First-principles data

formula	symmetry	system	functional	remark	Ti-O bond length (most elongated bond of this type) under a tensile strain of 0% [Å]	Ti-O bond length (most elongated bond of this type) under a tensile strain of 1% [Å]	Ti-O bond length (most elongated bond of this type) under a tensile strain of 2.5% [Å]	Ti-O bond length (most elongated bond of this type) under a tensile strain of 5% [Å]	Ti-O bond length (most elongated bond of this type) under a tensile strain of 7.5% [Å]	Ti-O bond length (most elongated bond of this type) under a tensile strain of 10% [Å]
strontium titanium trioxide (SrTiO3)	Pm-3m	cubic perovskite structure, in tension along [100], other stresses relaxed	r2SCAN	in r2SCAN the structure is unstable, or nearly so, even before it's strained	1.953	1.973	2.002	2.051	2.100	2.149